When aqueous [TeF4(H2O)] (square pyramidal, singlet) is calculated with B3LYP-D4/C-PCM with 12 explicit outer waters, the average first-shell Te–F distance is 2.004 Å, the mean tellurium–oxygen distance for inner-sphere water ligands is 2.174 Å, the hydrogen-bond number NHB (donor: solute, acceptor: outer waters) is 2 and the number of hydrogen bonds accepted from outer-sphere water molecules is 3.